Computed values

r2SCAN+rVV10 gives a-Al0.57Si0.2B0.16Sr0.07Ox (remark: a learned potential made the glass) a specific heat capacity in the harmonic approximation at 100 K of 0.250 J/g·K, a specific heat capacity in the harmonic approximation at 150 K of 0.402 J/g·K, a specific heat capacity in the harmonic approximation at 200 K of 0.535 J/g·K, a specific heat capacity in the harmonic approximation at 250 K of 0.645 J/g·K, a specific heat capacity in the harmonic approximation at 300 K of 0.736 J/g·K and a specific heat capacity in the harmonic approximation at 400 K of 0.868 J/g·K.